Simulation summary

Task: estimate the HSE06 result for a Sn atom occupying a Mg lattice site (next to 4 In and 8 Mg) in AlInMg6 [P4/mmm] (1/24 substitution).
Answer: electronic density of states near the Fermi level (within about 0.4 eV) 0.369 states/eV per atom

Task: estimate the HSE12s result for a neutral Rh vacancy (site 3 of 3) in Rh5Pt2 [I4/mmm] (35-atom cell).
Answer: electronic density of states near the Fermi level (within about 0.4 eV) 0.946 states/eV per atom

Task: estimate the MS2 result for columbium.
Answer: electronic density of states near the Fermi level (within about 0.4 eV) 1.438 states/eV per atom

Task: estimate the OFR2 result for W4NbTa2 [Cm].
Answer: electronic density of states near the Fermi level (within about 0.4 eV) 0.669 states/eV per atom